CH3C(O)NCH(ads) → CH3C(O)NC(ads) + H(ads) on the Ru(0001) surface by rev-vdW-DF2 → TS C···H distance (bond cleavage) 1.38 Å, imaginary frequency of the transition state (magnitude, rigid slab) 170 cm^-1, net Bader charge of the adsorbate at the transition state -0.76 e, zero-point vibrational energy correction to the forward reaction barrier -0.15 eV